Simulation summary

ωB97M-V/SMD//B3LYP-D4 run on aqueous-phase Si–Cl cleavage through HF attack on a SiH(SiH3)2–Cl cluster representing silicon after halogen etching, 3 further explicit waters, etchant at 1 mol/L, associative path (remark: this method missed its lab check) finished: free energy of activation ΔG_act (25 °C, max. rise from reactants or any prior minimum) = 32.6 kJ mol⁻¹, common logarithm of the transition-state theory (TST) rate per bond per second in 1 molar etchant at 25 °C = 7.1, base-10 logarithm of the second-order rate constant per bond in L/(mol·s) from the Eyring equation at 25 °C and infinite dilution = 7.1
r2SCAN-D4//ωB97X-D3(BJ) run on gas-phase ion-pair formation e⁻ + GeCl3(OtBu) → GeCl2(OtBu)⁺ + Cl⁻ + e⁻ (remark: not checked against measurements) finished: reaction threshold energy from thermochemistry at 0 K = 7.95 eV
HSE06 run on wurtzite GaN (P63mc), Sn on Ga's site next to a vacancy of Ga, net spin 2 μB at charge 0 and 1 μB at charge -1 (remark: the carrier changes its orbital on the way; from an extrapolated curve; such barriers missed their lab check, and real ones can be far lower) finished: classical hole-capture energy barrier from the crossing of the configuration-coordinate curves, initial charge -1 = 0.48 eV
r2SCAN+rVV10//rev-vdW-DF2 run on HCl adsorbed on Si-terminated tetragonal WSi2(112) (remark: the same calculation in rev-vdW-DF2 missed its lab check on binding energies) finished: ΔG_ads (harmonic approximation, 200 °C, 10 Pa) = 0.68 eV, ΔG_ads (harmonic approximation, 300 °C, 10 Pa) = 0.87 eV, ΔG_ads (harmonic approximation, 400 °C, 10 Pa) = 1.06 eV
r2SCAN+rVV10 on rescaled rev-vdW-DF2 geometries run on Ru_Al defect 4.4 Å beneath the Al/Ir-terminated (110) surface of IrAl (remark: the same calculation in rev-vdW-DF2 missed its lab check on pure metals) finished: energy to replace one aluminum atom with ruthenium using the elemental solids as reservoirs = 4.42 eV
r2SCAN on HSE06 geometries run on monoclinic HfO2 (P21/c), substitutional Na impurity at the Hf site (NaHf), charge -2, spin 1/2, about C1 symmetry, nucleus: Hf with 7 O at 1.98 to 2.28 Å, 4.68 Å from the atom with the most spin (remark: this charge is never the stable one) finished: spin-up minus spin-down electron count in the atom's Voronoi cell = 0.001 electrons
ωB97X-D3(BJ) run on gaseous WBr6⁻, doublet, anion of: tungsten hexabromide finished: net Hirshfeld charge on the W atom = 0.35 e, least positive Hirshfeld partial charge among the bromine atoms = -0.24 e, highest net charge on an individual bromine atom from Hirshfeld population analysis = -0.21 e, Hirshfeld spin population on the W atom = 0.78, least positive Hirshfeld spin population of any bromine atom = 0.03, maximum Hirshfeld spin population ρ_s(Br) = 0.06
r2SCAN on HSE06 geometries run on HfZrO4 (Pc), substitutional N impurity at the O site (NO), polar orthorhombic phase, Hf and Zr in alternate (001) planes, charge 0, spin 1/2, on the O site with 2 Hf and 1 Zr at a mean 2.11 Å, about C1 symmetry, nucleus: Zr with 6 O at 2.04 to 2.29 Å and 1 N at 2.20 Å, 2.2 Å from the atom with the most spin (remark: this charge is never the stable one) finished: quadrupolar coupling constant of ⁹¹Zr = 15.3 MHz, spin-up minus spin-down electron count in the atom's Voronoi cell = -0.008 electrons
ωB97M-V//ωB97X-D3(BJ) run on reaction TiCl4(CO)(g) + e⁻ → TiCl3(CO)⁻(g) + Cl(g) (remark: not checked against measurements) finished: reaction threshold energy from thermochemistry at 0 K = 0.42 eV
r2SCAN-D4//ωB97X-D3(BJ) run on the gas-phase dissociative ionization e⁻ + AlMe2(dmp) → AlMe(dmp)⁺ + CH3 + 2 e⁻, dmp: 3-dimethylaminopropyl (remark: not checked against measurements) finished: reaction threshold energy from thermochemistry at 0 K = 8.15 eV
optB88-vdW//r2SCAN+rVV10 run on clean (0001) surface of ruthenium, reaction Ru(tmm)(CO)3 → Ru(tmm)(CO)2* + CO* (Ru(tmm)(CO)3 = tricarbonyl(trimethylenemethane)ruthenium) at a full inhibitor layer of methanethiol (bound by MeSH → CH3S* + ½ H2; 6.3 per nm²), 1.57 nm² cell (remark: not checked against measurements; a spectator ligand has slipped on or left its metal; the inhibitors move aside, over an unknown barrier) finished: reaction energy before product desorption, relative to the separated reactants = 0.51 eV
r2SCAN+rVV10 run on clean Ge(001)-2×1, neutral B atom on Ge's site, 1.28 nm² cell (remark: this method missed its lab check) finished: energy change on moving the atom from the ninth layer to the top layer = 0.06 eV, E_seg(9→3), inter-row site, negative = favourable = 0.31 eV, energy change on moving the atom from the ninth to the third layer, beneath a dimer row = 0.04 eV, fourth-layer segregation energy between the dimer rows, referenced to the ninth layer, negative if favourable = 0.21 eV, segregation energy from the ninth to the fourth atomic layer (under a dimer row), negative if favourable = -0.18 eV, segregation energy from the ninth to the sixth atomic layer, negative if favourable = -0.01 eV